Computed values

rev-vdW-DF2 gives Al(C₂H₅)₃ on Al-terminated Al₃Ti(110) with 2.9 preadsorbed CH₃CH(CH₃)O per nm² (surface cell area 1.4 nm²) (remark: an adsorbed state may be short-lived) a net Bader charge of the adsorbate of -0.27 e, a work function change upon adsorption, ΔΦ of 0.48 eV and a maximum harmonic vibrational wavenumber of the adsorbate of 2991 cm⁻¹.